DFT-r2SCAN run on tetragonal ordered Mg0.5Cd0.5Zn2Rh4Ge (I4/mmm, No. 139) finished: cell length a = 6.024 Å, length of lattice vector c = 12.23 Å, ρ = 10.23 g/cm3, mean distance to the closest neighbouring atom = 2.589 Å
DFT-r2SCAN run on trigonal CoNi (P-3m1, No. 164) finished: cell length a = 2.465 Å, length of lattice vector c = 8.050 Å, ρ = 9.223 g/cm3, mean distance to the closest neighbouring atom = 2.445 Å
DFT-PBEsol run on tetragonal Zr2TaMn3 (P4/mmm, No. 123), +1.6% uniaxial strain along [001] finished: cell length a = 3.084 Å, length of lattice vector c = 9.500 Å, ρ = 9.708 g/cm3, mean distance to the closest neighbouring atom = 2.670 Å, shortest bond length from Zr to its first coordination sphere = 2.709 Å, longest center-to-vertex distance in the Zr coordination polyhedron = 2.748 Å
DFT-HSE06 run on orthorhombic ordered Ga0.625Al0.375P (Amm2, No. 38), -1% uniaxial strain along [001] finished: cell length a = 3.877 Å, length of lattice vector b = 15.51 Å, length of lattice vector c = 10.82 Å, ρ = 3.459 g/cm3, mean distance to the closest neighbouring atom = 2.362 Å, shortest bond length from Ga to its first coordination sphere = 2.363 Å
DFT-r2SCAN run on tetragonal Ru2NiCuAl2 (P4mm, No. 99), at 5 GPa finished: cell length a = 2.935 Å, length of lattice vector c = 17.13 Å, ρ = 8.515 g/cm3, mean distance to the closest neighbouring atom = 2.506 Å, shortest bond length from Ni to its first coordination sphere = 2.445 Å, longest center-to-vertex distance in the Ni coordination polyhedron = 2.935 Å
DFT-r2SCAN run on orthorhombic ZrCo5NiGe6 (Cmm2, No. 35), -2% biaxial strain in the (010) plane finished: cell length a = 4.985 Å, length of lattice vector b = 8.788 Å, length of lattice vector c = 7.579 Å, ρ = 8.806 g/cm3, mean distance to the closest neighbouring atom = 2.401 Å, shortest bond length from Ge to its first coordination sphere = 2.371 Å
DFT-r2SCAN run on MoWCoNi2Si4 (C2), at 8 GPa finished: cell length a = 6.604 Å, length of lattice vector b = 12.02 Å, length of lattice vector c = 6.608 Å, ρ = 7.843 g/cm3, mean distance to the closest neighbouring atom = 2.300 Å, shortest bond length from Co to its first coordination sphere = 2.251 Å
DFT-r2SCAN run on orthorhombic Ga2Sn4BiAs (Aem2, No. 39) finished: cell length a = 8.955 Å, length of lattice vector b = 8.903 Å, length of lattice vector c = 12.64 Å, ρ = 5.921 g/cm3, mean distance to the closest neighbouring atom = 2.691 Å, shortest bond length from Ga to its first coordination sphere = 2.626 Å
DFT-r2SCAN run on hexagonal Ni8AgAu3 (P-6m2, No. 187) finished: cell length a = 4.260 Å, length of lattice vector c = 10.09 Å, ρ = 12.23 g/cm3, mean distance to the closest neighbouring atom = 2.476 Å
DFT-r2SCAN run on tetragonal La2Pt2CuAuZn4 (P-4m2, No. 115), +1.5% uniaxial strain along [110] finished: cell length a = 4.177 Å, length of lattice vector c = 11.15 Å, ρ = 10.17 g/cm3, mean distance to the closest neighbouring atom = 2.678 Å, shortest bond length from Cu to its first coordination sphere = 2.543 Å, longest center-to-vertex distance in the Cu coordination polyhedron = 2.543 Å
DFT-r2SCAN run on cubic LiAg2F4 (Fd-3m, No. 227) finished: cell length a = 9.129 Å, ρ = 5.215 g/cm3, mean distance to the closest neighbouring atom = 2.021 Å
DFT-r2SCAN run on trigonal ordered GaAs0.375Sb0.625 (P3m1, No. 156) finished: cell length a = 4.206 Å, length of lattice vector c = 27.73 Å, ρ = 5.436 g/cm3, mean distance to the closest neighbouring atom = 2.549 Å, shortest bond length from Sb to its first coordination sphere = 2.608 Å, longest center-to-vertex distance in the Sb coordination polyhedron = 2.672 Å